First-principles data

Calculations on Ti2GaN (space group P63/mmc) (at 600 K) with r2SCAN (remark: metallic, and in good metals electrons carry most of the heat; by r2SCAN, their part is 33 W/(m K) at 300 K; the lattice part leaves out scattering by electrons, so may be too high) yield a lattice thermal conductivity along the a axis of 9.6 W/m·K, a κ_lat (b axis) of 9.6 W/m·K and a κL along c of 6.1 W/m·K. With r²SCAN+rVV10, we obtain for La4N2S3 (space group C2/m) (at 300 K) a κ_lat of 6.3 W/m·K, an isotope-pure lattice thermal conductivity (LTC) of 6.3 W/m·K, a phonon thermal conductivity κph in grains of size 100 nm of 4.0 W/m·K, a thermal diffusivity of the lattice of 4.3 mm²/s, a CV per unit volume of 1.49 MJ/(m³ K) and an anharmonic linewidth/frequency (heat-capacity-weighted, %) of 1.4.